{"formula": "Ni3ISn2N", "sg": "R3m", "xc": "GGA-PBEsol", "formation energy [eV per atom]": -0.01}